* TiCrSi2 (titanium chromium silicide) (space group Imm2, #44), (100) facet, 8.9 Å film: PBEsol (remark: doubtful) surface energy 2.21 J/m²
* VNbCN (space group P3m1), (11-20) surface, 5.8 Å film: PBE surface energy 2.53 J/m²
* rock-salt PbSe (space group Fm-3m), (001) surface, 18.3 Å film: PBEsol surface energy 0.25 J/m²
* MnP-type CrP (space group Pnma, #62), (001) facet, 11.9 Å film: SevenNet-l3i5 (machine-learned potential) surface energy 1.92 J/m²
* orthorhombic PtSi, (100) facet, 5.6 Å film: PBEsol surface energy 1.75 J/m²
* intermetallic Au3CuSn4 (space group P-3m1, #164), (10-10) facet, 11.1 Å film: PBEsol surface energy 0.78 J/m²
* CdIn (space group P4/nmm), (110) surface, 4.5 Å film: PET-OMAD-S (machine-learned potential) surface energy 0.52 J/m²
* Rb2CdCl4 (space group I4/mmm), (100) surface, 5.2 Å film: PBEsol surface energy 0.13 J/m²
* rocksalt ScN, (001) facet, 11.2 Å film: PBE surface energy 1.17 J/m²
* B31 NiSi, (100) facet, 7.7 Å film: PBEsol surface energy 2.42 J/m²
* Li2SiO3 (space group Cmc2_1, #36), (110) facet, 9.2 Å film: LDA surface energy 1.82 J/m²
* MgGePAs (space group R3m), (11-20) surface, 6.0 Å film: PBE+D3 (remark: doubtful: it includes the strain energy of another functional's geometry) surface energy 0.59 J/m²
* In3AlGaN2As3 (space group Cm, #8), (010) facet, 5.8 Å film: LDA (remark: doubtful: it includes the strain energy of another functional's geometry) surface energy 0.76 J/m²
* IrPd2NiGe2 (iridium palladium nickel germanide) (space group P-4m2, #115), (001) facet, 12.9 Å film: PET-OMat-S (machine-learned potential) surface energy 1.08 J/m²
* cubic CsO4Cl (space group F-43m), (001) surface, 4.0 Å film: PBE surface energy 0.06 J/m²
* Si4CGe3 (space group Cm, #8), (010) facet, 9.2 Å film: LDA surface energy 1.06 J/m²